DFT results

According to HSE06, C<sub>5</sub>H<sub>12</sub>ClN (#14) has a calculated minimum direct band gap of 5.93 eV and a calculated E<sub>gap</sub> with SO coupling of 5.93 eV.
At the HSE06 level, scandium sesquichloride (Sc<sub>2</sub>Cl<sub>3</sub>) (#12) shows a calculated minimum direct band gap of 1.26 eV and a calculated E<sub>gap</sub> with SO coupling of 1.21 eV.
At the HSE06 level, K2AcUSe4 (P2/m, no. 10) shows a calculated minimum direct band gap of 1.14 eV.
At the HSE06 level, HgYRbTe<sub>3</sub> (#63) shows a calculated minimum direct band gap of 1.67 eV, a calculated E<sub>gap</sub> with SO coupling of 1.42 eV and a calculated lowest direct bandgap including spin-orbit interaction of 1.42 eV.
At the HSE06 level, Nb<sub>3</sub>Sr<sub>2</sub>LiO<sub>10</sub> (#5) shows a calculated minimum direct band gap of 3.42 eV and a calculated E<sub>gap</sub> with SO coupling of 2.96 eV.
At the HSE06 level, PrPbTlBr<sub>6</sub> (#163) (remark: 4f levels left out) shows a calculated minimum direct band gap of 4.36 eV.
According to HSE06, CrHgKCl<sub>6</sub> (#163) has a calculated minimum direct band gap of 3.94 eV and a calculated E<sub>gap</sub> with SO coupling of 3.89 eV.
At the HSE06 level, Ca<sub>2</sub>Rb<sub>3</sub>Cl<sub>2</sub>F<sub>5</sub> (#139) shows a calculated minimum direct band gap of 6.94 eV and a calculated E<sub>gap</sub> with SO coupling of 6.89 eV.